Ga$_3$Al$_2$PAs$_4$ (R3m) was studied in r²SCAN, where its E$_{form}$ equals -0.54 eV/atom. Within GGA-PBEsol, Ti3As4 (I-43d) is found to have an E$_{form}$ of -0.69 eV/atom. BaPd$_3$Au$_2$ (P6/mmm) was studied in HSE (remark: doubtful: it includes the strain energy of another functional's geometry), where its E$_{form}$ equals -0.56 eV/atom. Na$_4$Se$_3$S (P3m1) was studied in HSE, where its E$_{form}$ equals -0.92 eV/atom. Within vdW-DF-cx, Cr3Si-type Nb$_3$Rh is found to have an E$_{form}$ of -0.27 eV/atom. MgCo$_5$ (P-62m) was studied in r²SCAN (remark: doubtful: it relaxed to a cell whose proportions differ from the given one's by over 8%), where its E$_{form}$ equals 0.10 eV/atom. Within PET-MAD-S 1.6 (machine-learned potential), InGaPSb (P2$_1$/m) is found to have an E$_{form}$ of -0.03 eV/atom. Ti3Mo3Au2 (R32) was studied in PET-MAD-S 1.6 (machine-learned potential), where its E$_{form}$ equals -0.18 eV/atom. GaAl$_2$Ge (R3m) was studied in TM (remark: doubtful: it includes the strain energy of another functional's geometry), where its E$_{form}$ equals 0.11 eV/atom. In3Cr2NiO6 (C2/m) was studied in HSE (remark: not the ground state), where its E$_{form}$ equals -1.49 eV/atom. V4C2SSe (P-6m2) was studied in vdW-DF2, where its E$_{form}$ equals -0.60 eV/atom. Within HSE, LiFe$_2$IO$_6$ (R3) is found to have an E$_{form}$ of -1.20 eV/atom.